| Formula | System | Theory | Remark | Initial-state O 1s core-level binding energy shift relative to the O average in the defect-free film [eV] | Initial-state oxygen 1s core-electron binding energy minus that of the same atom without the defect [eV] |
|---|---|---|---|---|---|
| amorphous oxide of In and Ga in the atomic ratio 2:1 | O atom (bonded to 1 In and 2 Ga; 3.28 Å from the defect) at interstitial H (charge -1; as H on metal; nearest metals In at 1.9 Å, In at 2.3 Å, Ga at 3.0 Å, Ga at 3.1 Å and In at 3.2 Å) | DFT (r2SCAN) | not checked against measurements; a learned potential made the glass; usually not the lowest form at this charge; without the cell's charged background, about 0.2 eV higher per unit of positive charge; with the core hole its sign may differ | 0.29 | 0.00 |